monoclinic ZrO2, F–Ti complex (F_{i}–Ti_{Zr}), charge -2, spin 1/2, about C1 symmetry, nucleus: Zr with 7 O at 2.08 to 2.25 Å, 3.39 Å from the atom with the most spin by r²SCAN on HSE06 geometries (remark: hardly checked against measurements for such a metal; the isotropic part is numerically unsure by about 3 MHz; the isotropic part lacks core polarization; in a test radical the isotropic part was over 25% off the all-electron value) => isotropic ⁹¹Zr HFCC -4.08 MHz
a-InGaZnO (In:Ga:Zn = 1:3:6), Zn atom (bonded to 4 O; 2.65 Å from the defect) at interstitial H (charge +1; as a hydroxyl; nearest metals Zn at 2.3 Å, Zn at 2.4 Å, Zn at 2.5 Å, Zn at 2.6 Å and In at 2.8 Å) by r²SCAN (remark: not checked against measurements; a learned potential made the glass; includes a lasting rearrangement of the glass; without the cell's charged background, about 0.2 eV higher per unit of positive charge; with the core hole its sign may differ) => Zn 1s binding energy shift in the initial-state approximation, relative to the Zn mean in the pristine film 0.07 eV, initial-state Zn 1s core-level binding energy shift relative to the same atom in the defect-free structure -0.29 eV
MgZn7Se8 (F-43m), Ga on Zn's site, an ordered alloy, on the 24g site with 4 Se neighbours at a mean 2.46 Å by r²SCAN => shortest Ga–Se bond length, q = +1 2.42 Å, off-center displacement of Ga (charge state +1) 0.00 Å
wurtzite AlN, O–Ga complex (O_{N}–Ga_{Al}), charge 0, spin 1/2, about Cs symmetry, nucleus: N with 3 Al at 1.86 to 1.88 Å and 1 Ga at 1.97 Å, 1.97 Å from the atom with the most spin by HSE06 (remark: this charge is never the stable one) => ¹⁴N isotropic hyperfine coupling constant 40.3 MHz, dipolar hyperfine coupling T of ¹⁴N (A∥ = A_iso + 2T) 4.34 MHz, ¹⁴N NQCC 0.93 MHz, EFG asymmetry (Vxx − Vyy)/Vzz 0.10, spin-up minus spin-down electron count in the atom's Voronoi cell 0.097 electrons, spin-up minus spin-down s occupation in the atom's PAW sphere 0.014 electrons
SiBr3CH3* dissociation to SiBr2CH3* + Br* over Si-terminated HfSi(210) (lattice constants b < c < a) by optB88-vdW//rev-vdW-DF2 (remark: the same calculation in rev-vdW-DF2 missed its lab check; the saddle is mainly another motion than the bond's breaking) => activation barrier relative to the adsorbed reactant 0.19 eV, transition-state energy referenced to the vapour-phase reactant -0.79 eV
amorphous InGaZnO4 with 6.9 OH per nm², band of the O-H stretch of hydrogen-bonded OH bonded to Ga and In (one mode per cell) at the reacting site before the step O-AlCl2* + H2O → O-AlCl(OH)* + HCl (earlier: AlCl3 monomer binds at O-H and loses Cl as HCl), 1.2 nm² cell by r²SCAN+rVV10 (remark: such values missed their lab check in r2SCAN+rVV10; one small patch, and a learned potential made the glass; rough for a hydrogen-bonded group) => anharmonic frequency (Morse estimate) 3078 cm⁻¹
OH⁻-mediated Si–O bond scission in the SiO2 model cluster SiF3-OSiH3 in water, 6 further explicit waters, etchant at 1 mol/L, associative path by r²SCAN-D4/SMD//B3LYP-D4 (remark: this method missed its lab check) => ΔG‡(25 °C, largest rise from reactants or any earlier minimum) 42.6 kJ mol⁻¹, log10 of the pseudo-first-order Eyring rate constant per bond in s⁻¹ at 25 °C and 1 mol/L etchant 5.3
a-GeS2, reaction Ge-S + H2 → Ge-H + H-S of one molecule with one Ge-S bond, at one 2.25 Å bond picked for a low transition state, with the attacked Ge bonded to 4 S, and the leaving S to 2 Ge at an angle of 104° to the bond by r²SCAN+rVV10 (remark: this method missed its lab check on reaction energies; a learned potential made the glass; other bonds change too; includes a lasting rearrangement of the glass) => ΔG_rxn (25 °C, each gas at 1 bar) 0.34 eV, ΔG_rxn (400 °C, each gas at 1 bar) 0.82 eV, ΔG_rxn (900 °C, each gas at 1 bar) 1.46 eV